Calculated properties

Within rev-vdW-DF2, the decomposition SiFN(CH3)2* → N(CH3)2* + SiF* on MoSi2(110) (tetragonal, Mo/Si-terminated) is found to have a TS N···Si distance (bond cleavage) of 2.62 angstrom, a modulus of the imaginary harmonic frequency of the transition structure on a rigid slab of 161 cm-1, a net charge on the adsorbate at the saddle point (Bader partitioning) of -0.57 e and a zero-point energy correction to the forward activation energy of -0.07 eV.